crystal	symmetry	theory	result
rhombohedral InGeSe	R-3m	strained cells' levels (r2SCAN, without spin-orbit coupling)	electrons' deformation potential 4.7 eV
tetragonal WTa4	I4/m	r2SCAN+rVV10	formation energy -0.05 eV per atom